Within HSE06, monoclinic MnFe2Pt8(100) surface (#12) (film 13.3 angstroms in thickness) is found to have an average DOS within approximately ±0.2 eV of the Fermi level of 0.445 states/eV per atom, a spin polarization P close to the Fermi level of -32.06 % and a largest single-site spin moment (m_max) of 4.344 μ_B.
An isolated sheet of monoclinic MnGeSe4 (#10) (1L) was studied in rVV10, where its net spin moment equals 0.45 Bohr magnetons per atom.
Sb2OS2 (Cmc21) was studied in PBEsol, where its conduction-band effective mass equals 0.29 m_0.
Within optPBE-vdW, tetragonal RhCo2(101) surface (#129) (film 10.0 angstroms in thickness) is found to have a vacuum work function of 4.79 eV.
V_Pb[0] (site 1 of 2) in orthorhombic Pb2CdSSe2 (#44) (30-atom simulation cell) was studied in HSE06, where its calculated widest gap in the density of states around EF equals 1.239 eV and its calculated HOMO-LUMO gap equals 0.000 eV.
Within PET-MAD-S 1.6 (machine-learned potential), the (100) surface of CaRhP (I41md) (8.2 Å film) is found to have an E_surf of 1.19 J/m².
tetragonal Sc4Ge2O (#139) was studied in r2SCAN+SOC, where its average DOS within approximately ±0.4 eV of the Fermi level equals 0.754 states/eV per atom.
HgTlCl (P4/nmm) was studied in PBEsol, where its incompressibility equals 24 GPa.